First-principles data

a-Al₂O₃ functionalized with OH at 7.2 groups/nm², N atom (bonded to 2 C and W, and to Al of the surface) of intact adsorbed W(NtBu)2(NMe2)2, at a coverage of 0.45/nm²
functional: PBEsol ΔSCF on r2SCAN+rVV10 geometries
remark: its lab check passed, but had no case like this; one small patch, and a learned potential made the glass; the surface is metastable, as it has a lower form; at best metastable, as a reacted form is lower
N 1s binding energy (referenced to the vacuum level of the adsorbate-free surface, calibrated to one measured line): 403.70 eV

HfO₂(1̄11) (monoclinic, hydroxylated, 2.3 terminal OH + 2.3 bridging OH + 2.3 H₂O per nm²), N atom (in C8H24N4Ta; bonded to 2 C and Ta; one of 3 alike) of the adsorbed product of the step O-H* + Ta(NMe2)5 → O-Ta(NMe2)4* + HNMe2, at a coverage of 0.76/nm²
functional: HSE06 ΔSCF on r2SCAN+rVV10 geometries
remark: its lab check passed, but had no case like this; the product may have lower forms
N 1s binding energy (referenced to the vacuum level of the adsorbate-free surface, calibrated to one measured line): 402.70 eV

clean TiN(100) slab, N atom (in C6H14N; bonded to 2 C, and to Ti of the surface) of the adsorbed product of the step SiH3* → SiH2* + H* (earlier: SiH3(NiPr2) dissociates at its bond to NiPr2), at a coverage of 0.86/nm²
functional: r2SCAN ΔSCF on r2SCAN+rVV10 geometries
remark: its lab check passed, but had no case like this; the product may have lower forms
binding energy of the N 1s photoemission line (zero at the Fermi level, calibrated using one measured line): 397.62 eV
ΔE_B(N 1s) relative to the substrate line: 0.40 eV
initial-state N 1s chemical shift referenced to the substrate signal: -0.40 eV
final-state (screening) contribution to the N 1s binding energy shift from the substrate line: 0.80 eV

β-Si₃N₄ (0001) surface without adsorbates, surface N atom (bonded to 2 Si, and to Hf of the adsorbate; 0.2 Å below the adsorbate-free surface's top heavy atom; one of 3 alike) beside intact adsorbed Hf(NEtMe)4, at a coverage of 0.67/nm²
functional: HSE06 ΔSCF on r2SCAN+rVV10 geometries
remark: its lab check passed, but had no case like this; the surface is metastable, as it has a lower form; partly dissociated, with a bond stretched by over 18%
N 1s binding energy (referenced to the vacuum level of the adsorbate-free surface, calibrated to one measured line): 401.98 eV
ΔE_B(N 1s) relative to the substrate line: -0.68 eV

clean Al(111), N atom (in NH2; bonded to 2 H, and to 2 Al of the surface) of the adsorbed product of the step NH3 → NH2* + H* (NH3 dissociates at a bond to H), at a coverage of 0.91/nm²
functional: r2SCAN ΔSCF on r2SCAN+rVV10 geometries
remark: its lab check passed, but had no case like this; the product may have lower forms
binding energy of the N 1s photoemission line (zero at the Fermi level, calibrated using one measured line): 398.57 eV